First-principles data

Calculations on H2O adsorbed on a full inhibitor layer of 3-hexyne (bound by hexyne → C6H9* + ½ H2; 3.3 per nm²) on Mo(110) (clean surface) (1.54 nm² supercell) with transition-state theory on rev-vdW-DF2//r²SCAN+rVV10 (remark: r2SCAN+rVV10 missed its lab check on layers' densities and losses) yield a log10 of the rate constant of molecular desorption in s⁻¹ (150 °C) of 12.8.

Calculations on gaseous Ru(OAc)2⁻ (doublet, anion of: bis(acetato)ruthenium) with ωB97X-D3(BJ) yield a Ru-O distance (center to ligand) of 2.152 Å, a smallest O-Ru-O angle of 61 degrees and a largest O-Ru-O angle of 180 degrees.

With DFT (r2SCAN), we obtain for an In atom (neighbours O at 2.09, 2.11, 2.14, 2.14 and 2.29 Å; nearest metal Ga at 3.08 Å; 3.02 Å from the defect) at an O vacancy (charge +1; the missing O was bonded to 1 Ga and 2 Zn; nearest metals Ga at 1.8 Å, Zn at 2.6 Å, Zn at 2.8 Å, In at 3.0 Å and Ga at 3.7 Å) in low-density amorphous InGaZnO4 (4.75 g/cm³) (remark: a learned potential made the glass; this form is never the stable one in HSE06) a net s spin on the atom (in its PAW sphere) of -0.001 electrons, a net p spin on the atom (in its PAW sphere) of -0.002 electrons and a net d spin on the atom (in its PAW sphere) of 0.001 electrons.

With DFT (r2SCAN), we obtain for a Ga atom (bonded to 4 O; 3.00 Å from the defect) at interstitial H (charge -1; as H on metal; nearest metals Ga at 1.6 Å, Zn at 1.8 Å, Ga at 3.0 Å, Ga at 3.3 Å and Zn at 3.4 Å) in amorphous In-Ga-Zn-O (In:Ga:Zn = 1:3:2) (remark: not checked against measurements; a learned potential made the glass; usually not the lowest form at this charge; without the cell's charged background, about 0.2 eV higher per unit of positive charge; with the core hole its sign may differ) an initial-state Ga 1s binding-energy shift (relative to its element's mean in the defect-free film) of 0.05 eV and an initial-state Ga 1s binding-energy shift (relative to the same atom without the defect) of -0.03 eV.